Computed values

According to DFT (r2SCAN), Cu6Zn2N (space group P4/mmm) has a formation energy from the elements of 0.11 eV atom⁻¹.
According to vdW-DF3-opt2, TaRu2 (space group P-6m2, No. 187) has a formation energy from the elements of 0.04 eV atom⁻¹.
At the PET-OMAD-S (machine-learned potential) level, SrZrAg2Zn2 (space group P-3m1) shows a formation energy from the elements of -0.20 eV atom⁻¹.
According to DFT (r2SCAN), Sc2In2O (space group R-3m, No. 166) has a formation energy from the elements of -1.45 eV atom⁻¹.